First-principles data

zincite (ZnO), rhodium incorporated on the zinc sublattice (RhZn), charge +2, spin 1/2, about Cs symmetry, nucleus: Zn with 4 O at 1.94 to 2.00 Å, 3.4 Å from the atom with the most spin, mean of 2 alike by r2SCAN on HSE06 geometries -> quadrupole coupling eQVzz/h of ⁶⁷Zn 17.9 MHz, net spin on the atom (in its Voronoi cell) 0.013 electrons